Mn2Co3Al (space group Cmmm), +1.5% biaxial strain in the (100) plane / MACE-MPA-0 (machine-learned potential) (remark: without LO-TO splitting) / highest zone-center phonon frequency 358 cm⁻¹
rhombohedral HfSH2 (space group R3m) / DFT-HSE06 (remark: without LO-TO splitting) / highest zone-center phonon frequency 1480 cm⁻¹